| crystal | space group | functional | excess enthalpy over a mechanical mixture of Pbcn PbO2 and Pbcn GeO2 [meV/atom] |
|---|---|---|---|
| Pb3GeO8 | P2 | TM | 38.36 |